DFT results

protolytic ligand exchange Ir(Me-amd)(CO)2 + HCOOH → Ir(HCOO)(CO)2 + HMe-amd in the gas phase, HMe-amd: N,N'-dimethylacetamidine, Me-amd: N,N'-dimethylacetamidinate
functional: transition-state theory with Eckart tunneling on PBE0-D3(BJ)//ωB97X-D3(BJ)
remark: the same calculation in ωB97M-V missed its lab check on rates
log10 of the rate constant in cm³ molecule⁻¹ s⁻¹ (100 °C, high-pressure limit): -19.1
log10 of the rate constant in cm³ molecule⁻¹ s⁻¹ (200 °C, high-pressure limit): -18.4
log10 of the rate constant in cm³ molecule⁻¹ s⁻¹ (300 °C, high-pressure limit): -17.8
log10 of the rate constant in cm³ molecule⁻¹ s⁻¹ (400 °C, high-pressure limit): -17.4